Simulation summary

Crystal & Space group & Theory & Onset of direct absorption at 1 per μm [eV] & Computed onset above band gap [eV] & Onset of direct absorption at 10 per μm [eV] & Direct absorption at 589 nm [per μm] & Efficiency of an ideal solar cell 0.5 μm thick by direct absorption [%] \\
\hline
CsAgPb$_{2}$Cl$_{6}$ & P1 & r2SCAN+rVV10 shifted to the HSE06 gap & 3.88 & 0.17 & 4.16 & 0.00 & 0.1 \\